amorphous InGaZnO4 (cooled at 3 K/ps), Ga atom (bonded to 5 O; 3.75 Å from the defect) at an O vacancy (charge 0; the missing O was bonded to 2 Ga and 2 Zn; nearest metals Ga at 1.5 Å, Zn at 1.8 Å, Zn at 1.9 Å, Ga at 2.4 Å and Zn at 3.5 Å) by HSE06 on r²SCAN geometries (remark: such values missed their lab check; a learned potential made the glass; the sign means little, as η is near 1) => C_Q(⁷¹Ga) 9.5 MHz
HNMe2 adsorbed on α-quartz SiO2(0001) with 9.7 geminal silanols per nm², coverage 0.70 per nm², intact by ωB97M-V//r²SCAN+rVV10 (remark: the same calculation in r2SCAN+rVV10 missed its lab check) => adsorption energy (negative if bound) -0.64 eV